According to hybrid DFT (HSE06), NaLiCd2Al2F12 (P321) has a calculated band gap of 7.36 eV.
According to band alignment in G0W0 (on r²SCAN's bands), the (110) facet of cesium monosilicide (CsSi) (P4₂/nmc) has a G0W0 ionization potential of 2.98 eV and an EA (G0W0, most stable surface) of 0.34 eV.